Within HSE06 hybrid DFT, ordered Ba0.5Sr1.5S3 (Imm2) (remark: doubtful: it includes the strain energy of another functional's geometry) is found to have an energy of mixing from Ba2S3 and Sr2S3 in the I41md structure of 13.49 meV/atom.